Simulation summary

1. Zn3CdS2SeTe (Cm), +0.5% biaxial strain in the (001) plane: PBEsol energy relative to the unstrained cell 0.305 meV/atom, mean in-plane stress, positive in tension 0.514 GPa
2. FeCo3Si4 (R3, No. 146): LDA magnetic moment 0.0 μB/atom